{"formula": "Ti3Zn2Ga", "sg": "Cmmm", "xc": "r2SCAN", "V/N [A^3/atom]": 15.5}
{"formula": "La4IrO7", "sg": "C2/m", "xc": "r2SCAN", "V/N [A^3/atom]": 15.5}